DFT results

formula	case	theory	remark	anharmonicity-corrected wavenumber (Morse model) [cm⁻¹]
OH-terminated α-Al2O3(0001) with 15.3 bridging OH nm⁻²	band of the O-H stretch of hydrogen-bonded OH bonded to two Al (2 modes per cell) at the reacting site before the step O-H* + HfI4 → O-HfI3* + HI, simulation cell of 1.4 nm²	r²SCAN+rVV10	such values missed their lab check in r2SCAN+rVV10; rough for a hydrogen-bonded group	3372
β-Si3N4(0001) functionalized with NH2 at 6.0/nm² and NH at 6.0/nm²	band of the N-H stretch of hydrogen-bonded NH bonded to two Si (one mode per cell) at the reacting site after the step N-H* + SiMe3Cl → N-SiMe3* + HCl, simulation cell of 1.5 nm²	r²SCAN+rVV10	such values missed their lab check in r2SCAN+rVV10; the product may have lower forms; rough for a hydrogen-bonded group	3076
amorphous SiO2 surface model (OH coverage = 4.1 nm⁻²)	band of the O-H stretch of hydrogen-bonded OH bonded to Si (the 2nd highest in wavenumber of 3 such; one mode per cell) at the reacting site after the step O-H* + SiMe3(NMe2) → O-SiMe2(NMe2)* + CH4, simulation cell of 1.5 nm²	r²SCAN+rVV10	such values missed their lab check in r2SCAN+rVV10; one small patch, and a learned potential made the glass; noisy force constants; the product may have lower forms; rough for a hydrogen-bonded group	3090
GaN(10-10) with OH and H coadsorbed one per site on all first-layer Ga and N atoms respectively	band of the N-H stretch of weakly hydrogen-bonded NH bonded to three Ga (6 modes per cell), simulation cell of 1.0 nm²	r²SCAN+rVV10	rough for a hydrogen-bonded group	3178
OH-covered monoclinic HfO2(-111) (2.3 terminal OH nm⁻², 2.3 bridging OH nm⁻²)	band of the O-H stretch of hydrogen-bonded OH bonded to two Hf (one mode per cell) at the reacting site before the step O-H* + SiMe2(NMe2)2 → O-SiMe2(NMe2)* + HNMe2, simulation cell of 1.3 nm²	r²SCAN+rVV10	such values missed their lab check in r2SCAN+rVV10; rough for a hydrogen-bonded group	2813
AlN(10-10) with NH2 and H coadsorbed one per site on all first-layer Al and N atoms respectively	band of the antisymmetric N-H stretch of weakly hydrogen-bonded NH2 bonded to Al (3 modes per cell) at the reacting site before the step N-H* + Hf(NEtMe)4 → N-Hf(NEtMe)3* + HNEtMe, simulation cell of 0.9 nm²	r²SCAN+rVV10	rough for a hydrogen-bonded group	3395